DFT results

LDA run on Ga2S3 monolayer (α-In2Se3 prototype), -2% equibiaxial strain, uniform 180° polarization switching, no cell relaxation (remark: not checked against measurements) finished: switching barrier = 92.71 meV per 5-atom cell